{"compound": "Si0.5Ge0.5(100) with all dimers as OH–Si–Ge–H, alternating in orientation along the row", "system": "C atom (in C2H4O2; bonded to 2 O and C, and to Ge of the surface) of reacted acetic acid (inserted into a surface Ge-Si bond), surface concentration Γ = 0.82 nm⁻²", "method": "r2SCAN+rVV10", "remark": "one random arrangement of the alloy; other products may be lower", "shortest bond length C-O [Å]": 1.40, "longest bond length C-O [Å]": 1.43, "bond length C-C [Å]": 1.51, "bond length C-Ge (to the surface) [Å]": 2.03, "height above the adsorbate-free surface's top heavy atom [Å]": 0.0}
{"compound": "clean β-Ga2O3(010) surface", "system": "C atom (in C2H3O2; bonded to 2 O and C) of reacted acetic acid (split into C2H3O2 (on Ga) and H (on O)), surface concentration Γ = 0.73 nm⁻²", "method": "r2SCAN+rVV10", "remark": "the surface is metastable, as it has a lower form; other products may be lower", "shortest bond length C-O [Å]": 1.26, "longest bond length C-O [Å]": 1.28, "bond length C-C [Å]": 1.49, "height above the adsorbate-free surface's top heavy atom [Å]": 2.2}
{"compound": "bare bixbyite In2O3(111)", "system": "C atom (in C2H3O2; bonded to 2 O and C) of reacted acetic acid (split into C2H3O2 (on In) and H (on O)), coverage 0.56 per nm²", "method": "r2SCAN+rVV10", "remark": "other products may be lower", "shortest bond length C-O [Å]": 1.26, "longest bond length C-O [Å]": 1.28, "bond length C-C [Å]": 1.50, "height above the adsorbate-free surface's top heavy atom [Å]": 1.3}
{"compound": "clean Si-Co-Si trilayer-terminated CoSi2(111)", "system": "C atom (bonded to 2 O and C) of intact adsorbed acetic acid, surface concentration Γ = 0.91 nm⁻²", "method": "r2SCAN+rVV10", "remark": "at best metastable, as a reacted form is lower", "shortest bond length C-O [Å]": 1.26, "longest bond length C-O [Å]": 1.28, "bond length C-C [Å]": 1.48, "height above the adsorbate-free surface's top heavy atom [Å]": 2.7}
{"compound": "amorphous InGaZnO4 with 6.9 OH per nm²", "system": "C atom (bonded to 2 O and C) of intact adsorbed acetic acid, coverage 0.86 per nm²", "method": "r2SCAN+rVV10", "remark": "one small patch, and a learned potential made the glass; the surface is metastable, as it has a lower form", "shortest bond length C-O [Å]": 1.25, "longest bond length C-O [Å]": 1.30, "bond length C-C [Å]": 1.49, "height above the adsorbate-free surface's top heavy atom [Å]": 0.2}
{"compound": "α-cristobalite SiO2(101) with 2.4 OSiMe3 and 2.4 OH per nm²", "system": "C atom (in C5H10O2; bonded to 2 O and C, and to C of the surface) of reacted tBuCOOH (turned into C6H13O2 (with CH3 from the slab, on Si)), coverage 0.61 per nm²", "method": "r2SCAN+rVV10", "remark": "one of several forms of this termination; other products may be lower", "shortest bond length C-O [Å]": 1.41, "longest bond length C-O [Å]": 1.44, "bond length C-C [Å]": 1.56, "bond length C-C (to the surface) [Å]": 1.52, "height above the adsorbate-free surface's top heavy atom [Å]": -0.3}